DFT (LDA) run on HfTi₃Si₈ [C222, No. 21] finished: cell parameter a = 8.235 angstrom, b-axis lattice constant = 8.543 angstrom, c lattice constant = 4.798 angstrom, density ρ = 5.379 g/cc, average distance from each atom to its closest neighbor = 2.521 angstrom, shortest center-to-vertex distance in the Si coordination polyhedron = 2.495 angstrom
DFT-PBE run on PbSnSTe [C2/m], +1% uniaxial strain along [010] finished: cell parameter a = 14.46 angstrom, b-axis lattice constant = 4.435 angstrom, c lattice constant = 7.592 angstrom, density ρ = 6.724 g/cc, average distance from each atom to its closest neighbor = 3.014 angstrom, shortest center-to-vertex distance in the Sn coordination polyhedron = 2.897 angstrom
DFT-PBE run on VN [P4/nmm, No. 129] finished: cell parameter a = 2.877 angstrom, c lattice constant = 4.232 angstrom, density ρ = 6.158 g/cc, average distance from each atom to its closest neighbor = 2.044 angstrom, shortest center-to-vertex distance in the N coordination polyhedron = 2.044 angstrom, maximum first-shell N–neighbour separation r_max = 2.177 angstrom [experiment: VN (B1 rock-salt, Fm-3m): density 6.04 g/cm³ (directly measured, not X-ray)]
DFT (LDA) run on TaNiAl₂ [I4̄m2, No. 119] finished: cell parameter a = 3.742 angstrom, c lattice constant = 7.985 angstrom, density ρ = 8.720 g/cc, average distance from each atom to its closest neighbor = 2.646 angstrom, shortest center-to-vertex distance in the Ni coordination polyhedron = 2.646 angstrom, maximum first-shell Ni–neighbour separation r_max = 2.736 angstrom